{"formula": "Ge(100)-(2×1), with one H on each dimer atom", "case": "reaction Ge-H* + InMe3 → Ge-Me* + InHMe2 (ligand's swap with surface hydrogen), 1.28 nm² cell", "xc": "transition-state theory on rev-vdW-DF2//r²SCAN+rVV10", "remark": "not checked against measurements", "log10(rate/s⁻¹) per free site from the gas at 1 Torr, 100 °C": -9.6, "log10(rate/s⁻¹) per free site from the gas at 1 Torr, 200 °C": -7.6, "log10(rate/s⁻¹) per free site from the gas at 1 Torr, 300 °C": -6.3, "log10(rate/s⁻¹) per free site from the gas at 1 Torr, 400 °C": -5.3, "log10[k(100 °C)/s⁻¹], starting from the adsorbed state": -2.5, "log10[k(200 °C)/s⁻¹], starting from the adsorbed state": 0.6}
{"formula": "amorphous InGaO_x (In/Ga = 2/1)", "case": "O atom (bonded to 2 In and 2 Ga; 2.89 Å from the defect) at an O vacancy (charge +2; the missing O was bonded to 3 In and 1 Ga; nearest metals In at 2.3 Å, Ga at 2.4 Å, In at 2.5 Å, In at 3.2 Å and Ga at 3.5 Å)", "xc": "HSE06 on r²SCAN geometries", "remark": "such values missed their lab check; a learned potential made the glass", "¹⁷O quadrupolar coupling constant C_Q [MHz]": -5.93}
{"formula": "Al2O3 on As-terminated GaAs(001)", "case": "As atom (bonded to 1 Al at 2.38 Å, 1 As at 2.48 Å and 2 Ga at 2.48 to 2.53 Å; 2.5 Å from the defect's centre; 1.4 Å into the GaAs from the interface) at an As dangling bond (backed by two Ga and one As) (charge -1; 1.2 Å into the GaAs from the interface) in a stack", "xc": "r²SCAN ΔSCF on HSE06 geometries", "remark": "atoms' shifts narrowly missed their lab check; one small model of the interface", "ΔBE (As 3d, same atom, with defect minus without) [eV]": -0.55}
{"formula": "amorphous InZnO_x (In/Zn = 1/3)", "case": "O atom (bonded to 1 In and 3 Zn; 3.01 Å from the defect) at an O vacancy holding one H (charge +1; as H on metal; the missing O was bonded to 4 Zn; nearest metals Zn at 1.9 Å, Zn at 2.0 Å, Zn at 2.1 Å, Zn at 2.7 Å and Zn at 3.4 Å)", "xc": "r2SCAN meta-GGA", "remark": "not checked against measurements; a learned potential made the glass; without the cell's charged background, about 0.2 eV higher per unit of positive charge; with the core hole its sign may differ", "ΔEB(O 1s, initial state) with respect to the pristine-film O average [eV]": 0.44, "O 1s BE shift (initial state only, same atom, defective minus pristine) [eV]": 0.29}
{"formula": "pristine W(110)", "case": "C atom (bonded to H and 2 C, and to 3 W of the surface) of intact adsorbed Pt(MeCp)Me3, surface coverage 0.88 nm⁻²", "xc": "r²SCAN+rVV10", "remark": "partly dissociated, with a bond stretched by over 18%; at best metastable, as a reacted form is lower", "bond length d(C-H) [Å]": 1.11, "minimum C–C bond length [Å]": 1.49, "length of the longest carbon–carbon bond [Å]": 1.55, "shortest adsorbate–surface C–W distance [Å]": 2.36, "distance from C to the farthest surface W atom bonded to it [Å]": 2.53, "vertical distance above the highest heavy atom of the adsorbate-free surface [Å]": 1.8}
{"formula": "hydrolytic cleavage of the silicon–oxygen bond of the SiO2 model compound SiF3-OSiH3 by H2O in an aqueous medium", "case": "no added explicit waters, c(etchant) = 1 mol dm⁻³, via an associative pathway", "xc": "PBE0-D3(BJ)/SMD//B3LYP-D4", "remark": "this method missed its lab check; the change with temperature is unreliable", "log10 of the per-bond transition state theory rate in s⁻¹ at 80 °C in pure H2O": -3.9, "log10 of the per-bond transition state theory rate in s⁻¹ at 160 °C in pure H2O": -1.6}
{"formula": "amorphous InGaZnO4 (cooled at 270 K/ps)", "case": "H atom (neighbours Ga at 1.53 Å (which has 3 O); nearest O at 2.58 and 2.63 Å) at an O vacancy with one H 4.6 Å away (charge +1; as H on metal; the missing O was bonded to 1 In and 3 Zn; the metals nearest to the vacant site are Zn at 1.9 Å, Zn at 2.3 Å, In at 2.6 Å, Zn at 2.9 Å and Ga at 3.2 Å)", "xc": "LAK on r²SCAN geometries", "remark": "such values missed their lab check, which had only other elements; a learned potential made the glass; includes a lasting rearrangement of the glass", "²H quadrupolar coupling constant (C_Q) [MHz]": 0.094, "asymmetry parameter of the nuclear quadrupole interaction": 0.02}
{"formula": "amorphous In-Ga-Zn oxide (In:Ga:Zn = 10:1:1)", "case": "O atom (bonded to 3 In and 1 Zn; 2.90 Å from the defect) at an O vacancy (charge +2; the missing O was bonded to 2 In and 1 Ga; nearest metals Ga at 2.1 Å, In at 2.4 Å, In at 2.4 Å, Zn at 2.9 Å and In at 3.5 Å)", "xc": "HSE06 on r²SCAN geometries", "remark": "such values missed their lab check; a learned potential made the glass", "¹⁷O quadrupolar coupling constant C_Q [MHz]": -2.86}
{"formula": "ionization of [Au(NO3)(H2O)] in water to its conjugate base [Au(NO3)(OH)]⁻ and H⁺", "case": "ligand, in any protonation state: nitrate", "xc": "ωB97M-V/SMD//B3LYP-D4 with 12 explicit outer waters plus a DLPNO-CCSD(T) correction found without them", "remark": "the same calculation in ωB97M-V/SMD missed its lab check; the method's mean absolute error on like measurements is 1.9 log units", "acid dissociation constant (pKa) at 25 °C": 4.7}
{"formula": "(CH3)3CNH2 adsorbed on NH-precovered Ir(111) with 7.8 NH per nm²", "case": "cell cross-section 1.03 nm^2", "xc": "r²SCAN+rVV10//rev-vdW-DF2", "remark": "the same calculation in rev-vdW-DF2 missed its lab check on clean surfaces; the layer has a lower arrangement that the search missed", "E_ads (negative if bound) [eV]": -0.72}
{"formula": "uncharged aqueous species [Sn(C2H3O2)2(H2O)2]", "case": "distorted seesaw, singlet, ligand bound by 2 carboxyl O; ligand, in any protonation state: acetate", "xc": "B3LYP-D4/C-PCM with no outer waters", "min. Sn–O bond length (ligand carboxyl O) [Å]": 2.198, "greatest interatomic distance between tin and a carboxyl oxygen bonded to it [Å]": 2.212, "d_min(Sn–OH2) [Å]": 2.454, "maximum Sn–O(water) bond length [Å]": 2.601}
{"formula": "ordered GeSe0.75S0.25", "sg": "P-1, #2", "case": "N-on-Se substitution (N_Se), chemically ordered alloy, 2i position bonded to 3 germanium atoms at 2.56 Å on average, referenced to the pure elemental phases", "xc": "HSE06 hybrid DFT", "remark": "a lower state may be missing; not checked against measurements", "formation energy for EF in the middle of the band gap [eV]": 1.57, "most stable charge state with the Fermi level at midgap [e]": -1, "formation energy at the VBM for charge state 0 [eV]": 2.19, "formation energy at the VBM for charge state -1 [eV]": 2.30}
{"formula": "amorphous phase of La2O3", "case": "reaction La-O + CH3OH → La-OCH3 + H-O of one molecule with one La-O bond, one typical site with d(La–O) = 2.48 Å, CN(attacked La) = 7 O, CN(leaving O) = 4 La, ∠La–O–La = 93°, 98° and 103° to this bond", "xc": "PBE0-D3(BJ) on r²SCAN+rVV10 geometries", "remark": "a learned potential made the glass", "computed E_LUMO − E_HOMO at Γ for the starting cell without the molecule [eV]": 5.51}
{"formula": "Al3Ir", "sg": "P63/mmc, #194", "case": "freestanding nanowire (growth direction [0001], diameter 0.63 nm), one 16-atom Al12Ir4 unit per period, alternative magnetic configuration with atomic moments totaling 0.3 μB, the largest 0.12 μB", "xc": "r2SCAN meta-GGA", "remark": "not checked against measurements; partly reconstructed from the ideal cut; another spin state competes", "Sharvin conductance per unit area for current along the wire axis at 300 K [×10¹⁵ S/m²]": 0.593}
{"formula": "solid Fe(C14H8F6) (C14H8F6 has SMILES FC1(F)C(F)(F)C(F)([c-]2cccc2)C1(F)[c-]1cccc1)", "case": "P21/c phase, molecular solid, 4 formula units in each primitive cell", "xc": "PBE0-D4//rev-vdW-DF2", "remark": "the same calculation in rev-vdW-DF2 missed its lab check on differences between like compounds", "static sublimation energy without vibrational contributions [kJ mol⁻¹]": 84.8, "ΔH_subl at T = 298 K [kJ mol⁻¹]": 79.8, "D4 contribution to ΔE_sub (static) [kJ mol⁻¹]": 93.3}
{"formula": "In-Ga-Zn oxide (amorphous, 1:4:1 metal atomic ratio)", "case": "O atom (bonded to 1 In and 2 Ga at 1.85 to 2.07 Å), defect-free, melt-quenched sample 6", "xc": "r²SCAN with semicore states", "remark": "such values missed their lab check; a learned potential made the glass", "¹⁷O quadrupolar coupling constant C_Q [MHz]": 5.96}
{"formula": "c-silicon", "case": "Au at a substitutional site adjacent to Fe in an interstitial position (Au_Si–Fe_i), energetically preferred configuration in each charge state", "xc": "DD-r²SCAN", "remark": "the spin is unsure", "charge-state -1 relaxation volume, Fermi level pinned to the valence band edge [Å3]": 7.7, "relaxation volume at charge -1, Fermi level at the bottom of the conduction band [Å3]": 10.4, "lower bound over defect orientations of the formation energy change per unit tensile biaxial strain in the (001) plane, charge -1, Fermi level at VBM [meV/%]": -68, "maximum dE_f/dε over defect orientations for biaxial tensile strain in the (001) plane, q = -1, EF at the VBM [meV/%]": -44, "strain derivative of the defect formation energy for uniaxial stress along [110] (tensile strain positive), charge state -1, EF at the VBM, minimum over defect orientations [meV/%]": -44, "max. dE_f/dε over orientations (uniaxial stress ∥ [110], tensile ε > 0, q = -1, EF = E_VBM) [meV/%]": 3}
{"formula": "Mo3Al", "sg": "Pm-3n, #223", "case": "vacancy-mediated Cu diffusion, occupying the Mo lattice site, associated with a missing Mo atom", "xc": "PBEsol on r²SCAN geometries", "remark": "the same calculation in r2SCAN missed its lab check; an upper bound", "activation energy of diffusion at a fixed vacancy concentration [eV]": 2.41}
{"formula": "antipolar orthorhombic Pbca ZrO2 with a gallium cation fraction of 6.25% and a compensating oxygen-vacancy concentration of 1.56% of O sites", "case": "in-plane lattice fixed to the polar phase's (111) plane at -1% biaxial strain, most stable orientation of this phase, one Zr30Ga2O63 special quasirandom structure", "xc": "HSE06 on r²SCAN+rVV10 geometries", "remark": "not checked against measurements; the polar phase is strongly distorted", "highest occupied electronic level measured from that of the polar Pca2_1 film, with energies lined up at the anions [eV]": 0.02, "ΔE_CBM vs polar Pca21 film (anion alignment) [eV]": -0.11}
{"formula": "AlN(10-10) surface passivated with one fluorine atom on every top-layer aluminum and one hydrogen atom on every top-layer nitrogen", "case": "etch step *Al + *NH2 + HBr(g) → *Al-Br + NH3(g) (HBr turning NH2 into NH3; once the site has reacted with 1 HBr), supercell cross-section 0.93 nm²", "xc": "r²SCAN+rVV10", "remark": "includes the relief of any strain from the step before; the reference surface relaxed to a lower form", "Al-Br distance in the product between the atoms that were meant to bond [Å]": 3.78}
{"formula": "α-cristobalite SiO2(101) surface with a single-silanol density of 4.9 nm⁻²", "case": "reaction O-Mn(C5H5)* + H2O → O-Mn(OH)* + CpH (co-reactant's ligand exchange; following O-H* + MnCp2 → O-Mn(C5H5)* + CpH; the grafted Mn is bonded to one O and one OH of the surface), periodic surface cell, 1.63 nm²", "xc": "r²SCAN+rVV10", "remark": "not checked against measurements; the reference surface isn't in its lowest form; the reference surface relaxed to a lower form", "precursor-state adsorption energy before reaction (negative = bound) [eV]": -0.78, "energy of the separated products relative to the separated reactants [eV]": 0.14, "E(adsorbed products) − E(separated reactants), before desorption [eV]": -0.66, "product desorption energy [eV]": 0.80}
{"formula": "4H-silicon carbide", "case": "Cd-on-Si substitution (Cd_Si), 4H polytype, charge -1, spin 1/2, on the hexagonal site of Si, about C1 symmetry, nucleus: C with 3 Si at 1.84 to 1.85 Å and 1 Cd at 2.22 Å, with the most spin", "xc": "r²SCAN on HSE06 geometries", "atomic spin population (Voronoi partitioning) [electrons]": 0.421}
{"formula": "wurtzite ZnO", "sg": "P63mc", "case": "Ga on Zn's site next to Na on Zn's site, charge 0, C1 symmetry, atom: the defect's Na, with 4 O as neighbours", "xc": "r2SCAN meta-GGA", "remark": "the defect has a further local mode, which wasn't calculated", "on-site force constant along the stiffest axis (all other atoms fixed) [eV/Å²]": 7.57, "intermediate principal value of the onsite force-constant tensor Φii (all other atoms clamped) [eV/Å²]": 6.70, "lowest eigenvalue of the single-atom Hessian (all other atoms frozen) [eV/Å²]": 6.04}
{"formula": "Al(CH3)2Cl* dissociation to Al(CH3)Cl* and CH3* on Al–Ir-terminated IrAl(110) with an adlayer of 3.9 Al atoms nm⁻²", "case": "cell cross-section 1.02 nm^2", "xc": "RPBE//rev-vdW-DF2", "remark": "it may split as it lands; the saddle is mainly another motion than the bond's breaking; further bonds break past the saddle", "activation energy from the adsorbed reactant [eV]": 0.62}